Computed values

Task: estimate the G0W0 from r2SCAN result for ZrSiO4 (zirconium silicate) (No. 141) (start: r²SCAN).
Answer: minimum direct gap from r²SCAN-based G₀W₀ 7.59 eV and offset of the smallest direct gap above the band gap in G0W0 starting from r2SCAN 0.28 eV

Q: What does HSE06 give for Cu2GeSSe2 (No. 9)?
A: The theoretical smallest direct band-gap energy Eg,dir is 0.65 eV.